Task: estimate the r²SCAN+rVV10 result for BaCuScTeS2 (Cmcm).
Answer: hole mass (along a) 0.20 m_e, hole mass (along c) 0.68 m_e and hole mass (along b) 7.0 m_e

Q: What does DFT-r2SCAN give for ScAuIn2 (I4/mmm)?
A: The energy of formation is -0.54 eV per atom.

Task: estimate the DFT-r2SCAN result for LaSc5Ag4 (P4/mmm).
Answer: interband ε2 (3 eV) 8.0 and interband ε2 (5 eV) 5.2

Q: What does DFT-r2SCAN give for Ba3Mg2PuO9 (P-3m1)?
A: The spin polarisation of current is -100 %.